First-principles data

B20 PtAl (-0.8% (111) biaxial strain) was studied in EAM (force field), where its volume equals 15 Å³ per atom.